DFT results

Sr3Ag4Sb4 (space group Immm), (001) surface, ending in SrSb2 over Sr by r2SCAN+rVV10 => work function φ 4.30 eV
Ni3VTe2Se2 (space group Cmm2), (001) surface, ending in half a plane of Ni over 2 Te by r²SCAN => work function φ 4.42 eV
IrSbP (space group P2$_{1}$/c, #14), (001) face, Sb termination above P by r²SCAN => work function φ 4.76 eV
Ti8S3 (space group C2/m), (100) surface, ending in S over Ti, Ti and S by r²SCAN => work function φ 3.62 eV
La$_{5}$V$_{3}$O$_{7}$Se$_{6}$ (space group Pmmn, #59), (010) face, Se (out of LaOSe) termination above La by r²SCAN => work function φ 4.34 eV
Sc$_{2}$PdCu (space group P4/mmm, #123), (102) face, Sc$_{2}$PdCu termination above Sc$_{2}$PdCu by r²SCAN => work function φ 3.54 eV
V$_{5}$Mo$_{2}$ (space group C2/m, #12), (100) face, Mo termination above V and V by r²SCAN => work function φ 4.05 eV
cubic Laves phase LaPt$_{2}$, (111) face, half a plane of La termination above Pt by r²SCAN => work function φ 3.15 eV
LaNi$_{3}$Al$_{9}$ (space group R32, #155), (01-12) face, half a plane of LaAl termination above Al, Al and Ni$_{2}$Al by r²SCAN => work function φ 3.82 eV
MoFe$_{2}$ Laves phase (space group P6$_{3}$/mmc, #194), (0001) face, half a plane of Fe termination above Mo by r²SCAN => work function φ 3.85 eV
Ge$_{7}$Si$_{25}$ (space group P1, #1), (001) face, GeSi$_{3}$ termination above GeSi$_{3}$ and 4 Si by r²SCAN => work function φ 5.09 eV
La$_{2}$PdSb$_{2}$ (space group P6$_{3}$mc, #186), (10-10) face, Sb (out of La$_{2}$Sb) termination above 2 La (out of La$_{2}$Sb) and Pd$_{2}$Sb$_{2}$ by r2SCAN+rVV10 => work function φ 3.93 eV
CoV$_{2}$S$_{4}$ (space group C2/m, #12), (100) face, Co termination above S by r²SCAN => work function φ 3.59 eV
Cr3Pt (space group Pm-3n), (100) surface, ending in half a plane of Cr over Cr2Pt by r²SCAN => work function φ 4.26 eV
Ca$_{3}$Au$_{2}$Bi$_{2}$ (space group Cmmm, #65), (100) face, Ca$_{3}$Au$_{2}$Bi$_{2}$ termination above Ca$_{3}$Au$_{2}$Bi$_{2}$ by r2SCAN+rVV10 => work function φ 3.87 eV
BaIr$_{2}$In$_{9}$ (space group P6/mmm, #191), (11-20) face, 2 In termination above BaIr$_{2}$In$_{3}$ by r²SCAN => work function φ 3.76 eV
MgZn2-type ScRe$_{2}$, (0001) face, Re termination above Sc by r²SCAN => work function φ 3.31 eV
ThOs$_{2}$B$_{2}$ (space group Fddd, #70), (111) face, Th termination above B by r²SCAN => work function φ 3.14 eV
CaGaN (space group P4/nmm, #129), (110) face, CaGaN termination above CaGaN by r²SCAN => work function φ 3.35 eV
Sr11In7 (space group Fm-3m), (100) surface, ending in Sr6In4 over 4 Sr by r²SCAN => work function φ 2.88 eV
CaAu$_{4}$Si$_{2}$ (space group Cmmm, #65), (001) face, half a plane of CaAu$_{2}$ termination above Au$_{2}$Si$_{2}$ by r²SCAN => work function φ 3.87 eV
MnRuAs (space group P-62m), (0001) surface, ending in Ru3As2 over Mn3As by r²SCAN => work function φ 4.70 eV
CuGeAsTe (space group R3m, #160), (0001) face, Cu termination above Te by r2SCAN+rVV10 => work function φ 3.95 eV
NbMnP (space group Pnma, #62), (210) face, P termination above Nb by r²SCAN => work function φ 4.29 eV